First-principles data

compound  symmetry  system  method  DOS near EF (about ±0.4 eV) [states/eV per atom]  E_strained − E_unstrained [meV per atom]  uniaxial stress (tension positive) [GPa]
trigonal ReW2O9  P-3m1, No. 164  uniaxial [11-20] strain of -2%  SCAN  0.140  4.330  -4.936